Calculated properties

Q: What does PBEsol give for ScLuCsF₇ (space group No. 38) (remark: doubtful)?
A: The hole mass (harmonic mean over directions) is 4.474 m_e.

Task: estimate the r2SCAN result for Co₄P₄SeS₃ (space group No. 146).
Answer: mean electronic relative permittivity 17.59 and long-wavelength refractive index (mean over directions) 4.194